Task: estimate the HSE06 hybrid DFT result for C15H18ClNO2 in P-1.
Answer: calculated smallest direct gap 4.44 eV and calculated band gap in the presence of spin-orbit coupling 4.44 eV

Task: estimate the HSE06 hybrid DFT result for monoclinic LiAg2PaS4 in No. 10.
Answer: calculated smallest direct gap 1.57 eV, calculated band gap in the presence of spin-orbit coupling 1.38 eV and calculated smallest same-k valence-to-conduction gap with SOC 1.38 eV

Task: estimate the HSE06 hybrid DFT result for triclinic Cs3MnO3 in No. 2.
Answer: calculated smallest direct gap 3.21 eV

Task: estimate the HSE06 hybrid DFT result for cubic Sr2CrVO6 in No. 225.
Answer: calculated smallest direct gap 2.14 eV

Task: estimate the HSE06 hybrid DFT result for tetragonal Bi2OSe2 in No. 129.
Answer: calculated smallest direct gap 1.11 eV, calculated band gap in the presence of spin-orbit coupling 0.46 eV and calculated smallest same-k valence-to-conduction gap with SOC 0.46 eV

Q: What does r2SCAN meta-GGA give for monoclinic Li2ZrF6 in No. 15?
A: The calculated smallest direct gap is 6.38 eV.

Task: estimate the HSE06 hybrid DFT result for triclinic Hg2Co3O8 in No. 2.
Answer: calculated smallest direct gap 2.13 eV and calculated band gap in the presence of spin-orbit coupling 1.89 eV

Q: What does HSE06 hybrid DFT give for Ge2Br3Cl in C2/m?
A: The calculated smallest direct gap is 2.98 eV and the calculated band gap in the presence of spin-orbit coupling is 2.93 eV.